First-principles data

HSE06 run on KNaBi2Se4 in P2/m finished: calculated E_g (direct) = 1.95 eV
r2SCAN run on TaW3Ir4Pt4 in Amm2 finished: net magnetization = 0.00 μB per atom
r2SCAN run on AgGeSiP3 in Cm, no. 8 finished: modulus of elasticity in shear = 42 GPa, Young's modulus = 107 GPa
r2SCAN run on Co3Ni2Pt in C2/m, no. 12 finished: largest atom-resolved magnetic moment = 2.01 Bohr magnetons, μ_0M_s = 1.26 T, abs(P(E_F)) = 58 %, min(E_non-FM) − E_FM = 15 meV per magnetic atom
r2SCAN+rVV10 run on Bi2O2(C4O4) in C2/m, no. 12 finished: formation enthalpy = -0.90 eV atom⁻¹
r2SCAN run on Mg2Hf3Zr2O12 in P-1, no. 2 finished: static dielectric constant = 21.2
r2SCAN run on W2MnB4 in Immm, no. 71 finished: calculated density = 11.65 g cm⁻³, decomposition energy (negative if stable) = 106 meV per atom, cohesive energy per atom = 6.57 eV atom⁻¹, DOS(E_F) = 0.32 per eV per atom
r2SCAN run on Ti3Ge in Cmcm, (131) surface finished: vacuum work function = 4.11 eV
r2SCAN run on SrLaSc3RuSn2 in Pnma finished: bulk modulus K = 55 GPa
r2SCAN run on C15 CaIr2 finished: modulus of elasticity in shear = 73 GPa, Young's modulus = 193 GPa
r2SCAN run on Zr3Te in I-4, no. 82 finished: modulus of elasticity in shear = 43 GPa, Young's modulus = 114 GPa
r2SCAN run on beta-platinum dioxide in Pnnm, no. 58 finished: mean atomic volume = 10.7 Å^3/atom
r2SCAN+U+rVV10 run on Cs2Ni5Al2O6(AsO4)2 in P-1, (001) surface finished: E_surf = 0.17 J/m^2
HSE06 run on Be2Ga5P5Se2 in Imm2, no. 44 finished: calculated E_g (direct) = 2.34 eV, calculated density = 4.13 g cm⁻³, decomposition energy (negative if stable) = 27 meV per atom
r2SCAN run on IrCu3H in Imma finished: mean atomic volume = 10.4 Å^3/atom
r2SCAN run on BeGa23Nb5PO48 in P1, no. 1 finished: mean atomic volume = 11.2 Å^3/atom